FeF$_{2}$ in Pbca, no. 61
functional: r2SCAN+U
occupation n_3d per Fe atom: 6.1
DOS-weighted average of E − E$_{VBM}$ over occupied Fe 3d states: -3.28 eV
occupation n_2p per F atom: 5.7
DOS-weighted average of E − E$_{VBM}$ over occupied F 2p states: -5.32 eV

ErAgW$_{2}$O$_{8}$ in C2/m, no. 12
functional: r2SCAN
occupation n_4d per Ag atom: 9.9
DOS-weighted average of E − E$_{VBM}$ over occupied Ag 4d states: -1.11 eV
occupation n_5d per Er atom: 1.1
DOS-weighted average of E − E$_{VBM}$ over occupied Er 5d states: -3.80 eV
occupation n_5d per W atom: 3.1
DOS-weighted average of E − E$_{VBM}$ over occupied W 5d states: -4.65 eV

V$_{3}$AsTe$_{3}$ in P6$_{3}$/m, no. 176
functional: r2SCAN
occupation n_3d per V atom: 3.9
DOS-weighted average of E − E$_{VBM}$ over occupied V 3d states: -1.72 eV
occupation n_4s per As atom: 1.6
DOS-weighted average of E − E$_{VBM}$ over occupied As 4s states: -11.33 eV
occupation n_4p per As atom: 3.9
DOS-weighted average of E − E$_{VBM}$ over occupied As 4p states: -3.46 eV

SrMgSbF in P4/nmm, no. 129
functional: r2SCAN
occupation n_5s per Sb atom: 1.8
DOS-weighted average of E − E$_{VBM}$ over occupied Sb 5s states: -8.68 eV
occupation n_5p per Sb atom: 4.9
DOS-weighted average of E − E$_{VBM}$ over occupied Sb 5p states: -1.66 eV
occupation n_2p per F atom: 5.8
DOS-weighted average of E − E$_{VBM}$ over occupied F 2p states: -5.95 eV

Ca2AsBr in C2/c, #15
functional: r2SCAN+rVV10
occupation n_4s per As atom: 1.8
DOS-weighted average of E − E$_{VBM}$ over occupied As 4s states: -9.10 eV
occupation n_4p per As atom: 5.0
DOS-weighted average of E − E$_{VBM}$ over occupied As 4p states: -0.93 eV
occupation n_4p per Br atom: 5.7
DOS-weighted average of E − E$_{VBM}$ over occupied Br 4p states: -4.67 eV

Sr3Au3Sn8 in C2/m
functional: r2SCAN
occupation n_5d per Au atom: 9.7
centre of gravity of the occupied Au 5d states with respect to the Fermi energy: -4.94 eV
occupation n_5s per Sn atom: 1.6
centre of gravity of the occupied Sn 5s states with respect to the Fermi energy: -7.25 eV
occupation n_5p per Sn atom: 2.9
centre of gravity of the occupied Sn 5p states with respect to the Fermi energy: -3.12 eV

BaAgAs in P6$_{3}$/mmc, no. 194
functional: r2SCAN+rVV10
occupation n_5p per Ba atom: 6.0
DOS-weighted average of E − E$_{VBM}$ over occupied Ba 5p states: -13.83 eV
occupation n_4d per Ag atom: 9.8
DOS-weighted average of E − E$_{VBM}$ over occupied Ag 4d states: -5.17 eV
occupation n_4s per As atom: 1.8
DOS-weighted average of E − E$_{VBM}$ over occupied As 4s states: -10.67 eV

La5Ge2Sb in I4/mcm
functional: r2SCAN
occupation n_5d per La atom: 2.1
centre of gravity of the occupied La 5d states with respect to the Fermi energy: -1.63 eV
occupation n_4f per La atom: 0.1
centre of gravity of the occupied La 4f states with respect to the Fermi energy: -1.25 eV
occupation n_4s per Ge atom: 1.4
centre of gravity of the occupied Ge 4s states with respect to the Fermi energy: -7.86 eV

Ta3AsP6O24 in R3
functional: r2SCAN
occupation n_5d per Ta atom: 2.3
DOS-weighted average of E − E$_{VBM}$ over occupied Ta 5d states: -5.88 eV
occupation n_4s per As atom: 1.8
DOS-weighted average of E − E$_{VBM}$ over occupied As 4s states: -7.10 eV
occupation n_4p per As atom: 1.4
DOS-weighted average of E − E$_{VBM}$ over occupied As 4p states: -6.26 eV

KLiTiTe$_{3}$ in P2$_{1}$/m, no. 11
functional: r2SCAN+rVV10
occupation n_5p per Te atom: 4.7
DOS-weighted average of E − E$_{VBM}$ over occupied Te 5p states: -2.43 eV

Mg4MnTe4Se in I-4
functional: r2SCAN+rVV10
occupation n_4p per Se atom: 5.4
DOS-weighted average of E − E$_{VBM}$ over occupied Se 4p states: -2.28 eV

MoAgZn2 in P4/mmm
functional: r2SCAN
occupation n_4d per Mo atom: 5.7
centre of gravity of the occupied Mo 4d states with respect to the Fermi energy: -2.41 eV
occupation n_4d per Ag atom: 9.9
centre of gravity of the occupied Ag 4d states with respect to the Fermi energy: -5.25 eV
occupation n_3d per Zn atom: 10
centre of gravity of the occupied Zn 3d states with respect to the Fermi energy: -7.54 eV

La$_{3}$Ag$_{2}$In in P-3m1, no. 164
functional: r2SCAN
occupation n_5s per In atom: 1.2
centre of gravity of the occupied In 5s states with respect to the Fermi energy: -5.39 eV
occupation n_5p per In atom: 2.3
centre of gravity of the occupied In 5p states with respect to the Fermi energy: -1.32 eV

SnGe$_{2}$Si in I-42d, no. 122
functional: r2SCAN
occupation n_4p per Ge atom: 2.8
DOS-weighted average of E − E$_{VBM}$ over occupied Ge 4p states: -3.47 eV
occupation n_3p per Si atom: 2.6
DOS-weighted average of E − E$_{VBM}$ over occupied Si 3p states: -4.06 eV

Ta4InSiC2 in P-6m2, #187
functional: r2SCAN
occupation n_3p per Si atom: 2.9
centre of gravity of the occupied Si 3p states with respect to the Fermi energy: -3.63 eV
occupation n_2p per C atom: 3.3
centre of gravity of the occupied C 2p states with respect to the Fermi energy: -5.24 eV

Cs$_{3}$NaBe$_{2}$Cl$_{8}$ in P-3m1, no. 164
functional: r2SCAN+rVV10
occupation n_5p per Cs atom: 6.0
DOS-weighted average of E − E$_{VBM}$ over occupied Cs 5p states: -5.93 eV
occupation n_3p per Cl atom: 5.6
DOS-weighted average of E − E$_{VBM}$ over occupied Cl 3p states: -1.30 eV